Computed values

| Crystal | Space group | Theory | Result |
|---|---|---|---|
| Ta4Nb2Zn3C3 | C2/c | r2SCAN | field gradient Vzz (Nb) 5.75 ×10²¹ V/m²; field gradient's asymmetry (Nb) 0.06; quadrupole coupling size (Nb) 44.5 MHz; highest NQR line (Nb) 7.41 MHz |
| LaAg6F12 | R-3 | r2SCAN | field gradient Vzz (Ag) 8.86 ×10²¹ V/m²; field gradient's asymmetry (Ag) 0.11; field gradient Vzz (La) 5.17 ×10²¹ V/m²; field gradient's asymmetry (La) 0.00; quadrupole coupling size (La) 25.7 MHz; highest NQR line (La) 5.52 MHz |
| CoTeO3 | Pnma, No. 62 | r2SCAN+U | field gradient Vzz (Co) -8.20 ×10²¹ V/m²; field gradient's asymmetry (Co) 0.99; quadrupole coupling size (Co) 83.3 MHz; highest NQR line (Co) 16.0 MHz; field gradient Vzz (Te) -44.1 ×10²¹ V/m²; field gradient's asymmetry (Te) 0.21 |
| Bi2Pd6Te | Immm, No. 71 | r2SCAN | field gradient Vzz (Bi) 52.7 ×10²¹ V/m²; field gradient's asymmetry (Bi) 0.01; quadrupole coupling size (Bi) 538 MHz; highest NQR line (Bi) 89.7 MHz; field gradient Vzz (Te) 17.4 ×10²¹ V/m²; field gradient's asymmetry (Te) 0.87 |
| Sn2SbO6 | P42/mnm, No. 136 | r2SCAN | field gradient Vzz (Sn) 6.17 ×10²¹ V/m²; field gradient's asymmetry (Sn) 0.50; field gradient Vzz (Sb) 4.56 ×10²¹ V/m²; field gradient's asymmetry (Sb) 0.58; quadrupole coupling size (Sb) 59.9 MHz; highest NQR line (Sb) 17.0 MHz |
| La2CuAsS5 | Cmc21 | r2SCAN | field gradient Vzz (Cu) 4.30 ×10²¹ V/m²; field gradient's asymmetry (Cu) 0.36; quadrupole coupling size (Cu) 22.9 MHz; highest NQR line (Cu) 11.7 MHz; field gradient Vzz (As) -4.27 ×10²¹ V/m²; field gradient's asymmetry (As) 0.63 |
| Y8As4P3S | R-3m, No. 166 | r2SCAN | field gradient Vzz (P) 0.52 ×10²¹ V/m²; field gradient's asymmetry (P) 0.61; field gradient Vzz (S) -0.39 ×10²¹ V/m²; field gradient's asymmetry (S) 0.00; quadrupole coupling size (S) 0.652 MHz; highest NQR line (S) 0.326 MHz |
| CuLaGe | P63/mmc, No. 194 | r2SCAN | field gradient Vzz (La) -2.54 ×10²¹ V/m²; field gradient's asymmetry (La) 0.00; quadrupole coupling size (La) 12.6 MHz; highest NQR line (La) 2.71 MHz; field gradient Vzz (Cu) 9.01 ×10²¹ V/m²; field gradient's asymmetry (Cu) 0.00 |
| IrNiBaO6 | P312, No. 149 | r2SCAN+U | field gradient Vzz (Ba) -18.1 ×10²¹ V/m²; field gradient's asymmetry (Ba) 0.00; quadrupole coupling size (Ba) 103 MHz; highest NQR line (Ba) 51.6 MHz; field gradient Vzz (Ni) -0.121 ×10²¹ V/m²; field gradient's asymmetry (Ni) 1 |
| Al2CoCl8 | C2/c, No. 15 | r2SCAN+U+rVV10 | field gradient Vzz (Co) 8.42 ×10²¹ V/m²; field gradient's asymmetry (Co) 0.26; quadrupole coupling size (Co) 85.5 MHz; highest NQR line (Co) 18.2 MHz; field gradient Vzz (Al) -1.75 ×10²¹ V/m²; field gradient's asymmetry (Al) 0.51 |
| Pd2SbTe2 | C2/m | r2SCAN | field gradient Vzz (Pd) -4.00 ×10²¹ V/m²; field gradient's asymmetry (Pd) 0.46; quadrupole coupling size (Pd) 63.9 MHz; highest NQR line (Pd) 18.4 MHz; field gradient Vzz (Sb) -21.7 ×10²¹ V/m²; field gradient's asymmetry (Sb) 0.76 |
| Zn2NiBa | Cmcm, No. 63 | r2SCAN | field gradient Vzz (Ba) -9.66 ×10²¹ V/m²; field gradient's asymmetry (Ba) 0.91; quadrupole coupling size (Ba) 55.1 MHz; highest NQR line (Ba) 31.1 MHz; field gradient Vzz (Ni) 3.92 ×10²¹ V/m²; field gradient's asymmetry (Ni) 0.20 |
| C14H13BClF2N3O | P-1, No. 2 | r2SCAN+rVV10 | field gradient Vzz (B) -0.23 ×10²¹ V/m²; field gradient's asymmetry (B) 0.29; quadrupole coupling size (B) 0.224 MHz; highest NQR line (B) 0.114 MHz; field gradient Vzz (O) 14.0 ×10²¹ V/m²; field gradient's asymmetry (O) 0.33 |
| MoSeS | P-3m1 | r2SCAN+rVV10 | field gradient Vzz (S) -5.54 ×10²¹ V/m²; field gradient's asymmetry (S) 0.00; quadrupole coupling size (S) 9.30 MHz; highest NQR line (S) 4.65 MHz |
| CdCuKF6 | Imma, No. 74 | r2SCAN | field gradient Vzz (K) -1.04 ×10²¹ V/m²; field gradient's asymmetry (K) 0.63; quadrupole coupling size (K) 1.52 MHz; highest NQR line (K) 0.808 MHz; field gradient Vzz (Cu) 6.82 ×10²¹ V/m²; field gradient's asymmetry (Cu) 0.03 |
| AlCr3Hf2 | R-3m, No. 166 | r2SCAN | field gradient Vzz (Hf) -5.53 ×10²¹ V/m²; field gradient's asymmetry (Hf) 0.70; quadrupole coupling size (Hf) 450 MHz; highest NQR line (Hf) 91.5 MHz; field gradient Vzz (Cr) -1.91 ×10²¹ V/m²; field gradient's asymmetry (Cr) 0.59 |